Computed values

We ran PBEsol on HSE06 geometries on the Zn_Ga–Ga_As center in cubic GaAs (charge 0, spin 1/2, about Cs symmetry, nucleus: As with 4 Ga at 2.45 to 2.46 Å, 4.02 Å from the atom with the most spin, mean of 2 alike) (remark: probably depends on the cell's size; the isotropic part lacks core polarization; in a test radical the isotropic part was over 25% off the all-electron value) and found that its isotropic part of the ⁷⁵As hyperfine interaction is 24.3 MHz and its ⁷⁵As anisotropic hyperfine constant b (A∥ = a + 2b) is 20.8 MHz.